DFT results

| crystal | case | method | remark | mean length of the stretching bonds [Å] |
|---|---|---|---|---|
| SiO2(101) (α-cristobalite, 4.9 single silanols/nm²) | band of the Si-O stretch of OH bonded to Si (mixed with the bend of OH bonded to Si; one mode per cell) at the reacting site after the step O-Hf(OMe)3* → O-HfH(OMe)2* + H2C=O (earlier: Hf(OMe)4 monomer binds at O-H and loses OMe as MeOH), 1.6 nm² cell | PBEsol | another conformer than in r2SCAN+rVV10; the product may have lower forms | 1.617 |